According to LDA, ZnMn₂C [R-3m, #166] has a net spin moment of 0.94 μ_B/atom.

According to PBEsol, NiMnSrGe₂ [C2, #5] has a net spin moment of 0.30 μ_B/atom.

According to HSE06, Fe3Co2PtNi2 [Fmmm] (remark: doubtful: the cell isn't fully relaxed) has a net spin moment of 1.94 μ_B/atom.

According to LDA, SnFe₅ [P-3m1, #164] has a net spin moment of 1.77 μ_B/atom.

At the SCAN+rVV10 level, RhTaBaO₆ [P312, #149] shows a net spin moment of 0.22 μ_B/atom.

According to PBEsol, Ni₅Mg [Cmmm, #65] has a net spin moment of 0.31 μ_B/atom.

According to WC, Cu₃CaO₄ [Cmmm, #65] (-1.5% uniaxial strain parallel to [010]) has a net spin moment of 0.00 μ_B/atom.

According to r²SCAN, Mn₄NbZr [F-43m, #216] (up-up-down-down antiferromagnetic order) has a net spin moment of 0.00 μ_B/atom.